First-principles data

Crystal, Space group, Functional, Minimum rhodium–zinc bond distance d_min [Å], Minimum ruthenium–antimony bond distance d_min [Å], Minimum ruthenium–zinc bond distance d_min [Å]
RuRhZnSb (ruthenium rhodium zinc antimonide), F4̄3m, r2SCAN meta-GGA, 2.69, 2.69, 2.69